Within HSE06 hybrid DFT, Zn<sub>3</sub>SiAs<sub>2</sub>Te<sub>2</sub> (space group C2) is found to have a calculated least direct gap of 1.66 eV.

RbNbO3 (space group P-1) was studied in HSE06 hybrid DFT, where its calculated band gap equals 5.07 eV.

SrInAsO (space group R3m) was studied in r2SCAN meta-GGA, where its net moment equals 0.00 μB per atom.

TaNaS<sub>2</sub> (space group P6<sub>3</sub>/mmc) was studied in r2SCAN meta-GGA, where its energy of formation equals -1.37 eV per atom.

Within r2SCAN meta-GGA, B2SeS (space group R3m) is found to have a density of 3.49 g/cm³ and a cohesive energy of 4.78 eV/atom.

Within DFT-LDA, Ga<sub>4</sub>CoV<sub>6</sub> (space group P4/mmm) is found to have a net moment of 0.00 μB per atom.

Ti2Ga6SiC (space group R-3m) was studied in GGA-PBEsol, where its energy of formation equals -0.24 eV per atom.

Within r2SCAN meta-GGA, ZrPS (space group P4/nmm) is found to have a volume of 17.0 Å³ per atom.

Within HSE06 hybrid DFT, ZnNH (space group P2<sub>1</sub>3) is found to have a calculated least direct gap of 3.38 eV.

Within HSE06 hybrid DFT, As2SO6 (space group C2) is found to have a calculated least direct gap of 5.61 eV.

K<sub>2</sub>ClF<sub>6</sub>H (space group P2<sub>1</sub>/c) was studied in HSE06 hybrid DFT, where its energy of formation equals -1.78 eV per atom.

SiSeS (space group Pna21) was studied in r2SCAN+rVV10, where its energy of formation equals -0.59 eV per atom.